Simulation summary

Crystal & Symmetry & System & expt. & Functional & Remark & Calculated band gap [eV] \\
\hline
Cs2NaVI6 & P-3m1 & +4.5% shear strain between [1-100] and [0001] & - & MS2 & doubtful: the run may have ended in a false, metastable or unconverged electronic or spin state & 1.28 \\
tetragonal Hf$_{5}$AlRh$_{4}$ & P4/mmm & - & - & DFT (r2SCAN) & - & 0.00 \\
La4Ir3Ge & Pmm2 & - & - & DFT (r2SCAN) & - & 0.00 \\
tetragonal EuCo$_{4}$Sb$_{3}$ & P4/mmm & - & - & hybrid DFT (HSE06) & - & 0.00 \\
orthorhombic SnSi$_{4}$C & Imm2 & -2.4% biaxial strain in the (001) plane & - & rSCAN & - & 0.00 \\
orthorhombic Ba$_{2}$La$_{2}$S$_{5}$ & Ima2 & - & - & BLYP & - & 2.17 \\
Fe4N3 & I4/mmm & - & - & DFT (PBEsol) & - & 0.00 \\
tetragonal Rb$_{2}$MgH$_{4}$ & I4/mmm & on the lattice of Cs2MgH4 & - & hybrid DFT (HSE06) & - & 3.97 \\
rhombohedral Ti$_{2}$V$_{2}$C$_{3}$ & R3m & -2% biaxial strain in the (0001) plane & - & DFT (r2SCAN) & - & 0.00 \\
orthorhombic SrPtO$_{3}$ & Imma & - & - & DFT (PBEsol) & - & 0.23 \\
rhombohedral Y$_{2}$CoPd$_{3}$ & R$\bar{3}$m & - & - & hybrid DFT (HSE06) & - & 0.00 \\
cubic KBaP & F$\bar{4}$3m & +2.4% biaxial strain in the (110) plane & - & QSGW & - & 2.19 \\
cubic TiCu$_{5}$ & F$\bar{4}$3m & +0.5% uniaxial strain along [110] & - & hybrid DFT (HSE06) & - & 0.00 \\
rhombohedral TlLi$_{2}$BiCl$_{6}$ & R$\bar{3}$ & at 0.5 GPa & - & SCAN0 & - & 5.08 \\
rhombohedral Sc$_{2}$NAs & R$\bar{3}$m & - & - & hybrid DFT (HSE06) & - & 0.00 \\
cubic PbTiO3 & Pm-3m & - & - & GW (G₀W₀@PBE) & - & 3.06 \\
cubic Hf$_{2}$Pt$_{6}$C & Fm$\bar{3}$m & - & - & PBEsol+SOC & - & 0.00 \\
triclinic C$_{6}$H$_{18}$N$_{8}$O$_{6}$Te$_{2}$ & P$\bar{1}$ & - & - & r²SCAN+D3(BJ) & - & 2.42 \\
trigonal InAl$_{3}$Sb$_{3}$As & P3m1 & +1% biaxial strain in the (11-20) plane & - & hybrid DFT (HSE06) & - & 0.29 \\
rhombohedral Al$_{6}$Ge$_{5}$ & R$\bar{3}$c & - & - & hybrid DFT (HSE06) & - & 0.85 \\
tetragonal TaCoNiGa & P$\bar{4}$2m & - & - & hybrid DFT (HSE06) & - & 0.00 \\
orthorhombic Ti$_{2}$Cl$_{3}$Br$_{3}$ & Amm2 & -1.5% biaxial strain in the (010) plane & - & HSE06+D3(BJ) & - & 1.38 \\
hexagonal HfS$_{2}$ & P6$_{3}$/mmc & - & HfS2 (C6): band gap 1.96 eV (indirect) & HSEsol & - & 0.99 \\
Cs2KSnOF5 & I4mm & -2.4% uniaxial strain along [110] & - & DFT (r2SCAN) & - & 3.67 \\